Calculated properties

tetragonal Y3Au2Si in #123; BLYP; E_f: -0.8 eV atom⁻¹
cubic LaYCu2 in #225; WC; calculated VBM–CBM gap: 0.0 eV